Simulation summary

According to EAM (force field), Fe1 Ni1 Pt2 [#25] has an average volume per atom of 12.5 Å^3/atom. At the PBE level, C1 Hf1 N1 Zr1 [#160] shows a N(E) within ~0.4 eV of E_F of 0.249 states/eV per atom. According to LDA, the (110) surface of SnGe [F-43m] (11.0 Å film, hydrogen-capped) has a calculated E_g^dir of 0.222 eV. According to PET-OMat-S+D3(BJ) (machine-learned potential), a 2D slab of Hf2 S6 Ti1 [#12] (2-layer) has an energy of cleavage of 0.44 J m-2. According to LDA, a sheet of W3MoS8 [Cm] (2 layers) has a harmonic average of the effective mass of holes over crystal directions of 0.865 m_0. According to PBEsol, In replacing Ca in ordered Ba0.5Ca0.5WO4 [#82] (substituted fraction x = 1/4) has a total spin magnetic moment of the cell of 1 Bohr magnetons and a maximum local spin moment of 0.274 Bohr magnetons. At the r2SCAN level, a slab cut parallel to the (111) plane of Pt3 Zn1 (around 9 angstroms thick, outermost zinc swapped out for lithium) shows a N(E) within ~0.2 eV of E_F of 0.922 states/eV per atom. According to PBEsol+D3(BJ), body-centered cubic Na has a calculated bandgap energy of 0.00 eV. Measurements on it find a band gap of 0 eV (bcc, a metal, no gap). According to PBEsol, a neutral C interstitial in TaSiC2 [P63mc] (32-atom cell) has a N(E) within ~0.4 eV of E_F of 0.330 states/eV per atom. According to HSE06@PBE, orthorhombic ZnGeN2(1 0 0) surface [#33] (slab thickness = 8.2 Å) has a calculated bandgap energy of 2.37 eV. In the lab, bulk ZnGeN2 (Pna21) shows a band gap of 3.2 eV. At the PBEsol level, W substituting for Hf in HfZrTiN3 [P3m1] (1 in 4) shows a N(E) within ~0.4 eV of E_F of 0.370 states/eV per atom. At the PBEsol level, Ge2 Si2 Ta1 Ti1 [#5] shows an a-axis length of 4.877 angstrom, a b of 8.427 angstrom, a length of lattice vector c of 4.984 angstrom, a volumetric mass density of 7.996 g/cm^3, an average nearest-neighbor distance ⟨d_NN⟩ of 2.576 angstrom and a cell angle beta (conventional cell) of 119.3 °. According to LDA, the (0001) surface of MnCo2 [P-3m1] (11.8 Å film) (remark: doubtful) has a surface energy per unit area of 2.76 J m-2. At the r2SCANh level, Y substituting for Zr in HfZrO4 [I-4m2] (20% Y) shows a calculated gap between the highest occupied and lowest unoccupied levels of 0.000 eV, a total spin magnetic moment of the cell of 1 Bohr magnetons and a maximum local spin moment of 0.150 Bohr magnetons. At the WC level, the (101) surface of CuO [P42/mmc] (5.1 Å film) (remark: doubtful: it includes the strain energy of another functional's geometry) shows a surface energy per unit area of 0.67 J m-2. According to MACE-MPA-0+D3(BJ) (machine-learned potential), a neutral vacancy on the Ti sublattice in rutile (TiO2) (O-rich limit, 24-atom supercell) has a formation energy E_f of 5.25 eV.